Q: What does scalar-relativistic r2SCAN give for an isolated neutral Co–Re atom pair (putative electronic ground state)?
A: The energy spacing of the two most stable electronic configurations identified at an interatomic distance of 1.4 Å is 0.26 eV, the energy spacing of the two most stable electronic configurations identified at an interatomic distance of 1.5 Å is 0.04 eV, the energy spacing of the two most stable electronic configurations identified at an interatomic distance of 1.6 Å is 0.35 eV, the energy spacing of the two most stable electronic configurations identified at an interatomic distance of 1.8 Å is 0.21 eV and the energy spacing of the two most stable electronic configurations identified at an interatomic distance of 2 Å is 0.75 eV.